DFT results

Q: What does DD-RSH-CAM give for a substitutional potassium impurity at the gallium site in monoclinic Ga₂O₃ (4i site, CN = 6 (O), mean d = 2.00 Å)?
A: The Δr(K) from the lattice site, q = 0 is 0.28 Å.